Q: What does PET-OMat-S (machine-learned potential) give for MgScAu2Si2 [P-6m2]?
A: The lowest optical phonon at the zone centre (negative if imaginary) is 70.94 cm⁻¹.

Q: What does SevenNet-0 (machine-learned potential) give for Ga2Ir2LaSr [No. 164]?
A: The lowest optical phonon at the zone centre (negative if imaginary) is 36.10 cm⁻¹.

Q: What does SevenNet-l3i5 (machine-learned potential) give for LuLaO3 [No. 194]?
A: The lowest optical phonon at the zone centre (negative if imaginary) is 57.04 cm⁻¹.

Task: estimate the DFT (PBEsol) result for ScGe3 [No. 63].
Answer: lowest optical phonon at the zone centre (negative if imaginary) 64.14 cm⁻¹

Q: What does PET-OMat-S (machine-learned potential) give for InLa8Mg2 [No. 12]?
A: The lowest optical phonon at the zone centre (negative if imaginary) is 39.92 cm⁻¹.

Task: estimate the PET-MAD-S 1.6 (machine-learned potential) result for Zn5NbZr4 [No. 123].
Answer: lowest optical phonon at the zone centre (negative if imaginary) 54.43 cm⁻¹

Q: What does EAM (force field) give for W7Mo5 [C2/m]?
A: The lowest optical phonon at the zone centre (negative if imaginary) is 95.82 cm⁻¹.

Task: estimate the DFT (PBEsol) result for Ti3PN [No. 63].
Answer: lowest optical phonon at the zone centre (negative if imaginary) 188.9 cm⁻¹

Q: What does PET-OMAD-S (machine-learned potential) give for YScPd2Ga2 [P-3m1]?
A: The lowest optical phonon at the zone centre (negative if imaginary) is 75.67 cm⁻¹.

Q: What does DFT (PBEsol) give for MoPd2Au2 [P-3m1]?
A: The lowest optical phonon at the zone centre (negative if imaginary) is 34.02 cm⁻¹.

Task: estimate the PET-MAD-S 1.6 (machine-learned potential) result for Ti3NbC2N2 [R3m].
Answer: lowest optical phonon at the zone centre (negative if imaginary) 122.3 cm⁻¹

Q: What does SevenNet-0 (machine-learned potential) give for ZnRhCa [No. 62]?
A: The lowest optical phonon at the zone centre (negative if imaginary) is 49.27 cm⁻¹.

Q: What does PET-OMat-S (machine-learned potential) give for PbRhZrLi [No. 216]?
A: The lowest optical phonon at the zone centre (negative if imaginary) is 141.6 cm⁻¹.

Q: What does DFT (PBEsol) give for Al5Pt4Rh [No. 83]?
A: The lowest optical phonon at the zone centre (negative if imaginary) is 39.15 cm⁻¹.

Q: What does DFT (PBEsol) give for HgAg2GeS3Te [No. 8]?
A: The lowest optical phonon at the zone centre (negative if imaginary) is 21.63 cm⁻¹.

Q: What does DFT (PBEsol) give for Sr2N2Cl [C2/c]?
A: The lowest optical phonon at the zone centre (negative if imaginary) is 77.92 cm⁻¹.

Task: estimate the SevenNet-l3i5 (machine-learned potential) result for Cu3InO2 [No. 64].
Answer: lowest optical phonon at the zone centre (negative if imaginary) 25.35 cm⁻¹

Task: estimate the PET-OMat-S (machine-learned potential) result for Zr3Hf2C2N3 [No. 139].
Answer: lowest optical phonon at the zone centre (negative if imaginary) 93.28 cm⁻¹

Task: estimate the r2SCAN meta-GGA result for CuGdO3 [No. 62].
Answer: lowest optical phonon at the zone centre (negative if imaginary) 76.84 cm⁻¹

Q: What does DFT (PBEsol) give for FeMnBaP2 [No. 119]?
A: The lowest optical phonon at the zone centre (negative if imaginary) is 105.1 cm⁻¹.

Q: What does DFT (PBEsol) give for CdCa2AsSb [No. 36]?
A: The lowest optical phonon at the zone centre (negative if imaginary) is 52.53 cm⁻¹.

Q: What does PET-MAD-S 1.6 (machine-learned potential) give for MoHfSi4 [No. 123]?
A: The lowest optical phonon at the zone centre (negative if imaginary) is 136.7 cm⁻¹.

Task: estimate the EAM (force field) result for Pt4Ta [No. 87].
Answer: lowest optical phonon at the zone centre (negative if imaginary) 80.11 cm⁻¹

Task: estimate the DFT (PBEsol) result for CsK2Au2 [Cmc21].
Answer: lowest optical phonon at the zone centre (negative if imaginary) 19.05 cm⁻¹